Computed values

formula & symmetry & theory & result \\
\hline
Ac2CuNiO6 & Fm-3m, cubic & r2SCAN+U & states at Fermi level with spin-orbit coupling 0.18 per eV per atom \\
ScCoCu & Imma, orthorhombic & r2SCAN & colour CIELAB (L*) 81; colour CIELAB (a*) -2; colour CIELAB (b*) 4; colour CIELAB (C*) 4 \\
Y6Al2Sn & Immm, orthorhombic & r2SCAN & states at the Fermi level per eV per atom of its element (Y 4d) 0.82; states at the Fermi level per eV per atom of its element (Al 3p) 0.25; states at the Fermi level per eV per atom of its element (Sn 5s) 0.014; states at the Fermi level per eV per atom of its element (Sn 5p) 0.11 \\
silver tetrafluoroaurate & Immm, orthorhombic & r2SCAN+rVV10 & electron mass within layers 2.6 m_e; electron density of states mass 7.1 m_e; effective density of conduction states at 300 K 4.7e+20 per cm³; distance to the next conduction band 1.75 eV; hole mass 6.5 m_e; hole mass within layers 4.4 m_e \\
Sc2ZnSn2 & P4/mbm, tetragonal & r2SCAN & mean Bader basin volume (Sc) 13.3 Å³; mean Bader basin volume (Zn) 21.8 Å³; mean Bader basin volume (Sn) 30.7 Å³ \\
C8H16N2O2S2 & P21/c, monoclinic & r2SCAN+rVV10 shifted to the HSE06 gap & onset of direct absorption at 1 per μm 3.53 eV; calculated onset above band gap 0.58 eV; onset of direct absorption at 10 per μm 4.00 eV; direct absorption at 589 nm 0.00 per μm; efficiency of an ideal solar cell 0.5 μm thick by direct absorption 1.5 % \\
Mg6ZnGa5 & Cmmm & r2SCAN & width of hyperbolic range 0.00 eV; mean interband ε2 from 800 to 2500 nm 28 \\
Hf3CoGe3 & C2/m & r2SCAN & formation energy -0.66 eV/atom \\
Sc6PtP2S3 & C2/m, monoclinic & r2SCAN & permittivity at 633 nm (ε1) 1.4; permittivity at 633 nm (ε2) 6.7 \\
CoAu5Zn6 & C2/m & r2SCAN & sizes of spin moments (with spin-orbit coupling, Co) 1.78 μB \\
LiMnF5 & Pmmn, orthorhombic & r2SCAN+U & electron effective mass 1.10 m_e \\
Mn4N3 & I4/mmm, tetragonal & HSE06 & calculated band gap 0.00 eV \\
Cd2Ti3O8 & C2/m, monoclinic & r2SCAN & electrons per atom (filled shells, Cd 4d) 9.9; band centre from the valence band top (filled shells, Cd 4d) -6.21 eV; electrons per atom (filled shells, Ti 3d) 1.9; band centre from the valence band top (filled shells, Ti 3d) -3.07 eV; electrons per atom (filled shells, O 2p) 5.0; band centre from the valence band top (filled shells, O 2p) -2.25 eV \\
Rb2AcPuO6 & Fm-3m & r2SCAN & electron effective mass 24.00 m_e \\
V3Ga2Al & Cmmm, orthorhombic & r2SCAN & electrons per atom (filled shells, Al 3p) 2.3; band centre from the Fermi level (filled shells, Al 3p) -4.00 eV \\
TaNb2W & F-43m, cubic & r2SCAN & plasma frequency 8.44 eV; rms Fermi velocity 6.81 ×10⁵ m/s; resistivity times mean free path 4.98 ×10⁻¹⁶ Ω m² \\